DFT results

crystal  space group  case  method  remark  result
GaCuMo₄  I422, #97  in the Ta₄CuGa lattice  WC  -  density of states within about 0.2 eV of the Fermi energy 0.714 states/eV per atom
GaCd₂AuO₄  I4̄2m, #121  -  PBEsol  -  density of states within about 0.2 eV of the Fermi energy 0.339 states/eV per atom
Au₅Pt  Cmmm, #65  -  PBEsol  -  density of states within about 0.2 eV of the Fermi energy 0.328 states/eV per atom
Nb₆TiZr₂  Fmmm, #69  at 6 GPa  r2SCAN+D3(BJ)  -  density of states within about 0.2 eV of the Fermi energy 1.465 states/eV per atom
Ni₄PdMo  F4̄3m, #216  -  HSE12  -  density of states within about 0.2 eV of the Fermi energy 0.436 states/eV per atom
SnInAgMg  P3m1, #156  in the MgPdInSn lattice  r2SCAN+SOC  -  density of states within about 0.2 eV of the Fermi energy 0.263 states/eV per atom; mean carrier speed at the Fermi energy 9.309 10⁵ m/s
WCs₂OCl₅  I4mm, #107  -  PBEsol  -  density of states within about 0.2 eV of the Fermi energy 0.460 states/eV per atom; G_VRH 6.26 GPa; E_Hill 15.92 GPa; elastic stiffness coefficient c11 19.36 GPa; elastic stiffness coefficient c12 6.32 GPa; elastic stiffness coefficient c13 8.49 GPa
Al₂CuV  P4/mmm, #123  in the VPtAl₂ lattice  LDA (VWN)  -  density of states within about 0.2 eV of the Fermi energy 0.470 states/eV per atom; mean carrier speed at the Fermi energy 3.504 10⁵ m/s
C₃Si₂  I4₁/amd, #141  -  AM05  -  density of states within about 0.2 eV of the Fermi energy 0.130 states/eV per atom
NbTiY₂Ge₂  P4̄m2, #115  in the Sc₂TiNbGe₂ lattice  r2SCAN  doubtful: two programs disagree under PBEsol  density of states within about 0.2 eV of the Fermi energy 0.591 states/eV per atom
GaSc₂Mg  Fm3̄m, #225  -  LDA  -  density of states within about 0.2 eV of the Fermi energy 0.740 states/eV per atom; mean carrier speed at the Fermi energy 2.593 10⁵ m/s
Ta2Zr5  I4/mmm  -  HSE06  -  density of states within about 0.2 eV of the Fermi energy 1.104 states/eV per atom